Simulation summary

| crystal | system | functional | remark | core-level Cu 2p3/2 binding energy (from the Fermi level, calibrated to one measured line) [eV] | core-level Cu 2p3/2 binding-energy shift (relative to the substrate's own line) [eV] |
|---|---|---|---|---|---|
| bare Cu(111) surface | surface Cu atom (bonded to 9 Cu, and to Cl and Mo of the adsorbate; 0.1 Å above the adsorbate-free surface's top heavy atom; one of 2 alike) beside intact adsorbed MoCl5, coverage 1.14 per nm² | PBEsol ΔSCF on r²SCAN+rVV10 geometries | its lab check passed, but had no case like this; may include a change of magnetic state | 932.74 | -0.07 |